Simulation summary

At the DFT-LDA level, Mg2Cd3Se2Te3 (Imm2) shows an electron effective mass m* of 0.10 m_e.

According to DFT (PBEsol), the (101) surface of Ti3MoRu2 (P4/mmm) (11.6 Å film) has a calculated VBM–CBM gap of 0.0 eV.

According to DFT-LDA, a neutral Ni-on-Sn antisite defect (Ni_Sn) (6-fold site) in copper nickel tin antimonide CuNi3Sn2Sb (Cm) (35 atoms/cell) has a DOS within ~0.4 eV of EF of 0.590 states/eV per atom.

At the DFT (PBEsol) level, the cesium lithium iodide Cs2Li3I5 (C2/m) shows a VRH shear modulus G of 6.07 GPa, a modulus of elasticity (Hill average) of 15.62 GPa and a Poisson's ratio (Voigt–Reuss–Hill average) of 0.286.